Simulation summary

- H2PO4⁻-assisted Si–O hydrolysis step in the aqueous etching of SiO2 (modeled by the Si(OSiH3)2(OH)-OSiH3 cluster), 3 additional explicit water molecules, 1 M etchant, associative mechanism: B3LYP-D4/C-PCM (remark: this method missed its lab check) ΔG at 25 °C from the lower to the upper of the two points defining the ωB97M-V barrier 57.0 kJ/mol
- clean cobalt (0001) surface, ordered monolayer of the phosphonic acid C11H23O3P (R-PO(OH)2 → RPO3H* + ½ H2, R = undec-10-enyl), 4.76 molecules per square nanometre, with 1 in the computational cell: r2SCAN+rVV10 on rev-vdW-DF2 geometries (remark: not checked against measurements) per-molecule reaction energy ΔEr (from the uncoated surface and gaseous reactant, ΔEr < 0 favorable) -2.66 eV, WF of the uncoated surface 5.12 eV
- the gas-phase ligand exchange TiBr4 + SiH2I2 → TiBr3I + SiH2BrI: ωB97M-V//ωB97X-D3(BJ) κ_Eckart (highest TS, 100 °C) 1, κ_Eckart (highest TS, 200 °C) 1, κ_Eckart (highest TS, 300 °C) 1, κ_Eckart (highest TS, 400 °C) 1
- gas-phase negative ion formation via e⁻ + RuHCl → RuH⁻ + Cl: ωB97M-V//ωB97X-D3(BJ) (remark: not checked against measurements; a ground state's spin is unsure; spin-contaminated) thermochemical threshold Eth(0 K) 2.79 eV
- Cl⁻ formation from gaseous CH2(SiCl3)2 by electron-induced ion-pair dissociation, leaving a rearranged SiCl3CH2SiCl2⁺ fragment, parent molecule: bis(trichlorosilyl)methane: CCSD(T)//ωB97X-D3(BJ) (remark: not checked against measurements) thermochemical threshold Eth(0 K) 7.95 eV
- β-Si3N4(0001) with 6.0 NH2 and 6.0 NH per nm², reaction N-H* + HfBr4 → N-HfBr3* + HBr (first ligand exchange), 1.50 nm² cell: transition-state theory on RPBE//r2SCAN+rVV10 (remark: r2SCAN+rVV10 missed its lab check on barriers; a lower path may exist; the products lie above the transition state) log10(rate/s⁻¹) per free site from the gas at 1 Torr, 100 °C -15.4, log10(rate/s⁻¹) per free site from the gas at 1 Torr, 200 °C -12.3, log10(rate/s⁻¹) per free site from the gas at 1 Torr, 300 °C -10.3, log10(rate/s⁻¹) per free site from the gas at 1 Torr, 400 °C -8.9
- 4H-SiC (space group P6_3mc), O on the C site, 4H polytype, charge +1, spin 1/2, on the hexagonal site of C, about Cs symmetry, nucleus: Si with 4 C at 1.88 to 1.89 Å, 3.09 Å from the atom with the most spin, mean of 2 alike: HSE06 spin-up minus spin-down electron count in the atom's Voronoi cell 0.011 electrons, Ns↑ − Ns↓ in the atom's PAW sphere 0.004 electrons, net p-electron spin within the atom's projector augmented-wave sphere 0.003 electrons
- gas-phase dissociative electron attachment e⁻ + ZnEt(NEt2) → Zn(NEt2) + C2H5⁻: r2SCAN-D4//ωB97X-D3(BJ) (remark: not checked against measurements) thermochemical threshold Eth(0 K) 3.22 eV
- InCl3/α-cristobalite SiO2(101), single-silanol density 4.9 nm⁻², non-dissociative adsorption, θ = 0.61 nm⁻²: r2SCAN+rVV10 (remark: this method missed its lab check; counts from the monomer, though the vapour can be largely dimers) E_slab+ads − E_slab − E_ads,free -1.33 eV
- vitreous Ta2O5, one Ar atom, site of lowest insertion energy in one supercell, nearest atom of the unperturbed glass 3.22 Å from its center, tightest contact Ar–O 3.23 Å, thermal motion neglected: r2SCAN+rVV10 (remark: a learned potential made the glass) highest harmonic normal-mode frequency of the gas species with the glass network fixed 90 cm-1, 2nd highest harmonic vibrational wavenumber of the guest in the rigid glass 70 cm-1, 3rd highest harmonic frequency of the guest (host atoms fixed) 60 cm-1
- gas-phase ion-pair formation e⁻ + InMe(SMe) → In(SMe)⁺ + CH3⁻ + e⁻: r2SCAN-D4//ωB97X-D3(BJ) (remark: not checked against measurements) thermochemical threshold Eth(0 K) 8.83 eV
- gas-phase ion-pair formation e⁻ + GeH2(SMe2) → GeH2⁻ + Me2S⁺ + e⁻: r2SCAN-D4//ωB97X-D3(BJ) (remark: not checked against measurements) thermochemical threshold Eth(0 K) 8.24 eV
- gas-phase reaction Hf(NMe2)3(OMe) → HfH(NMe2)3 + HCHO: transition-state theory on r2SCAN-D4//PBE0-D3(BJ) (remark: not checked against measurements; the saddle lies below the separated products) log10 k∞ (s⁻¹) at 200 °C -14.4, log10 k∞ (s⁻¹) at 300 °C -9.6, log10 k∞ (s⁻¹) at 400 °C -6.1
- Pt(MeCp)Me3 adsorbed on bare MgO(100), non-dissociative adsorption, θ = 0.71 nm⁻²: r2SCAN+rVV10 smallest interatomic distance between non-bonded adsorbate H and surface Mg atoms 2.49 Å, largest change in d(Pt–C) from the free to the adsorbed molecule -0.014 Å
- hydrogen interstitial (H_i) in amorphous Ga-Zn oxide with Ga:Zn = 1:5, N = 150 atoms, sample 7, EF − E_CBM = 0, with respect to ½H2: HISS (remark: a learned potential made the glass; not checked against measurements; includes a lasting rearrangement of the glass) defect formation energy at the lowest-energy site (q = -1, OH beside two trapped electrons) -0.39 eV
- amorphous indium gallium oxide with an atomic In:Ga ratio of 3:1, In atom (bonded to 6 O; 3.88 Å from the defect) at interstitial H (charge -1; as a hydroxyl; nearest metals In at 2.6 Å, In at 2.8 Å, In at 2.8 Å, In at 2.9 Å and Ga at 3.0 Å): HSE06 on r2SCAN geometries (remark: such values missed their lab check, which had only other elements; a learned potential made the glass; the structure isn't a minimum in HSE06; it may ionize in a larger cell; metals trap two of the electrons, and in HSE06 such forms are almost never as stable as charge +1; includes a lasting rearrangement of the glass; the sign means little, as η is near 1) ¹¹⁵In nuclear quadrupole coupling constant (C_Q) 119 MHz
- gas-phase reaction La(hmds)3 → La(hmds)2 + hmds, hmds: bis(trimethylsilyl)amido: a collision-limit estimate on ωB97M-V//PBE0-D3(BJ) (remark: not checked against measurements) upper-limit estimate of log10(k∞ / s⁻¹) at T = 200 °C -33.0, upper-limit estimate of log10(k∞ / s⁻¹) at T = 300 °C -23.2, upper-limit estimate of log10(k∞ / s⁻¹) at T = 400 °C -16.4
- gas-phase ion-pair process e⁻ + Ta(NH2)3 → Ta(NH2)2⁺ + NH2⁻ + e⁻: PBE0-D3(BJ)//ωB97X-D3(BJ) (remark: not checked against measurements; a ground state's spin is unsure) thermochemical threshold Eth(0 K) 9.91 eV
- dissociation step *CCHC(O)CCHC → *CCHC(C)O + *CHC on the (110) facet of Mo: RPBE//rev-vdW-DF2 activation energy (Ea) relative to the adsorbed reactant state 0.72 eV
- W in place of one Ti atom 1.3 Å below the Al-terminated γ-TiAl(110) surface, indices of the four-atom cell: rev-vdW-DF2 (remark: this method missed its lab check on pure metals) W-for-Ti substitution energy vs. solid tungsten and titanium 0.73 eV, energy of segregation from the corresponding site 4.2 Å deep to this site (negative if favorable) 0.06 eV
- amorphous In-Ga-Zn oxide (In:Ga:Zn = 1:1:2), In atom (bonded to 5 O; to 6 O without the defect; 3.26 Å from the defect) at an O vacancy holding two H (charge 0; as two H on metals; the missing O was bonded to 3 In and 1 Zn; nearest metals In at 2.1 Å, Zn at 2.3 Å, In at 2.5 Å, In at 2.6 Å and Zn at 3.4 Å): HSE06 on r2SCAN geometries (remark: such values missed their lab check, which had only other elements; a learned potential made the glass; includes a lasting rearrangement of the glass) ¹¹⁵In nuclear quadrupole coupling constant (C_Q) -239 MHz
- Si(111) with one F on each top Si atom, etch step (*Si)3SiF + CF2(g) → (*Si)2SiF-CF2-*Si (CF2 inserting into the Si-Si back bond), A = 1.15 nm² per surface cell: transition-state theory on r2SCAN+rVV10 (remark: this method missed its lab check on barriers) log10(rate/s⁻¹) per free site, from the gas at 1 Torr and 25 °C 0.5, log10(rate/s⁻¹) per free site, from the gas at 1 Torr and 250 °C 0.7, log10(rate/s⁻¹) per free site, from the gas at 1 Torr and 600 °C 1.0, log10 of the unimolecular rate constant in s⁻¹ at 25 °C, adsorbed state to transition state 8.2, log10 of the unimolecular rate constant in s⁻¹ at 250 °C, adsorbed state to transition state 9.6
- underdense amorphous InGaZnO4 of density 4.75 g/cm³, Zn atom (bonded to 4 O at 1.84 to 2.08 Å), sample 1, generated by quenching, no defect introduced: r2SCAN (remark: such values missed their lab check; a learned potential made the glass) electric quadrupole interaction constant C_Q(⁶⁷Zn) 29.3 MHz, asymmetry parameter η of the electric field gradient tensor 0.66
- zinc blende InP (space group F-43m), vacancy on the In sublattice, charge -3, defect conc. 1E20 cm-3, w/o free-carrier scattering: r2SCAN + T-matrix and Boltzmann transport (remark: this method missed its lab check on dopants that give free carriers; the defect's scattering is probably a little low; the change in the bonds probably reaches beyond the atoms calculated; a lower structure may have been missed; this charge state may not be the stable one) drop in κ_lat at T = 300 K 76 %, defect-induced thermal resistivity at 300 K 48 m K/kW